First-principles data

electron-impact dissociative attachment of InFI gas forming InI and F⁻ by r2SCAN-D4//ωB97X-D3(BJ) (remark: not checked against measurements) -> thermochemical threshold at 0 K -0.22 eV
saddle point for O migration into the Ir(111) surface, the most weakly bound atom of an adsorbed layer of 10.3 O atoms/nm² (6 per cell), with the others left on the surface, between its most stable site up to 2.15 Å deep and that 2.15 to 4.3 Å deep by rev-vdW-DF2 -> max. host atom displacement (combined effect of all O in the cell) 0.63 Å, host deformation energy E_def (per cell, all O atoms combined) 2.92 eV
Si(CH3)3(N(CH3)2) adsorbed on the W(110) surface by optB88-vdW//rev-vdW-DF2 (remark: the same calculation in rev-vdW-DF2 missed its lab check on binding energies) -> Gibbs free energy change on adsorption (harmonic) at 200 °C and 10 Pa 0.25 eV, Gibbs free energy change on adsorption (harmonic) at 300 °C and 10 Pa 0.54 eV, Gibbs free energy change on adsorption (harmonic) at 400 °C and 10 Pa 0.83 eV
Ta at the symmetric (11-22)[1-100] tilt GB in Ru (hcp), substitutional at Ru site, 1.06 solute atoms/nm² by PBEsol + Landauer transport (remark: the same calculation in r2SCAN missed its lab check on pure metals' clean boundaries; may not be converged) -> added area-specific resistance vs. the undoped boundary 0.059 fΩ m², RA 0.453 fΩ m², average reflection probability R 43.1 %, Landauer G/A 0.9518 ×10¹⁵ S/m²